Computed values

| Formula | Symmetry | Method | Result |
|---|---|---|---|
| CdScAlTe$_4$ | I$\bar{4}$ | GGA-PBE | mean electron mass 0.44 m_e |
| AuScO2 | P63/mmc | GGA-PBEsol | energy of formation -2.28 eV/atom |